DFT results

Nb2Ru3Ag in R-3m | PET-OMat-S (machine-learned potential) | formation energy per atom 0.23 eV/atom
GaN<sub>6</sub>Sc<sub>3</sub>Y<sub>2</sub> in #146 | r²SCAN (remark: without LO-TO splitting) | highest phonon wavenumber at q = 0 (without LO–TO splitting) 655 cm⁻¹
InLiSe in P4/mmm | AM05 | average DOS within approximately ±0.2 eV of the Fermi level 0.334 states/eV per atom | average Fermi velocity 7.248 10⁵ m/s | modulus of rigidity (Hill average) 13.70 GPa | isotropic Young's modulus in the Voigt–Reuss–Hill (VRH) scheme 34.96 GPa | C11 51.76 GPa | C12 15.20 GPa
Cr<sub>2</sub>Ge<sub>6</sub>Ti in #21 | r²SCAN | magnetization M 0.44 μ_B/atom
OsBC in P63mc | LDA | formation energy per atom 0.49 eV/atom
CdSnGe2O4 in Cm | r²SCAN+rVV10 | calculated E<sub>g</sub>^dir 1.349 eV
Co<sub>4</sub>Hf<sub>3</sub>Ni<sub>2</sub>Si<sub>6</sub> in #22 | PBEsol | formation energy per atom -0.82 eV/atom
Ge<sub>5</sub>N<sub>8</sub>Si in #6, +1% [010] uniaxial strain, lateral dimensions fixed | LDA | conduction-band effective mass 0.31 mₑ
BaCaTi2O6 in P4mm, No. 99, (001) biaxial strain, ε = -2% | MACE-MPA-0 (machine-learned potential) | E<sub>strained</sub> − E<sub>unstrained</sub> 1.778 meV atom⁻¹ | mean in-plane stress σ<sub>∥</sub> (positive = tensile) -0.392 GPa
CdMgS<sub>2</sub> in #160, (0001) in-plane biaxial strain of +1% | PBEsol | cell length a 4.106 Å | cell parameter along the c axis 19.65 Å | volumetric mass density 3.488 g/cm3 | avg. NN distance r<sub>NN</sub> 2.472 Å | minimum first-shell distance around Mg 2.445 Å | longest center-to-vertex distance in the Mg coordination polyhedron 2.474 Å
Mg4TiN4 in P-43m | PET-OMAD-S (machine-learned potential) | formation energy per atom -0.68 eV/atom
HfTiN in Pmn21, +3.6% uniaxial strain along [010] | MACE-MPA-0 (machine-learned potential) | volume per atom 14.1 Å³ per atom